Simulation summary

crystal  system  functional  remark  Cu 2p3/2 core-level binding energy relative to E$_{F}$ (calibrated against one experimental peak) [eV]  Cu 2p3/2 binding energy shift relative to the substrate peak [eV]
clean Cu(111)  surface Cu atom (bonded to 9 Cu, and to Cl of the adsorbate; level with the adsorbate-free surface's top heavy atom; one of 6 alike) beside intact adsorbed MoOCl4, coverage 1.14 per nm²  RPBE ΔSCF on r²SCAN+rVV10 geometries  its lab check passed, but had no case like this; at best metastable, as a reacted form is lower  932.64  -0.17